DFT results

compound  system  method  remark  total in-plane IR intensity per cell (both components added) [km/mol]
Si(111) with adsorbed H covering the rest of the surface  band of the symmetric Si-Cl stretch of Cl bonded to Si (mixed with the Si-Si stretch of SiH bonded to two Cl and Si; one mode per cell) at the reacting site after the step SiH2Cl2(g) → SiHCl2* + H* (at two neighbouring top atoms (bare Si and bare Si)), 1.2 nm² cell  PBEsol  not checked against measurements; the product may have lower forms; rough, from few k-points  21